First-principles data

DFT (PBEsol) run on IrB (Cmcm), Cu substituting for Ir, 1 in 16 finished: substitution energy = 2.27 eV
DFT (PBEsol) run on rhombohedral ordered Mg0.2Zn0.8O (R3m, no. 160), N_{O} (site 2 of 5), 1 out of 20 finished: substitution energy = 4.36 eV
SevenNet-0 (machine-learned potential) run on hexagonal TeZn (P6_422, no. 181), Mo_{Zn}, 1 out of 12 finished: substitution energy = 1.12 eV
r2SCAN meta-GGA run on rhombohedral Cr3GaMn2S8 (R-3m, no. 166), Cu_{Mn}, 1 out of 4 finished: substitution energy = 1.81 eV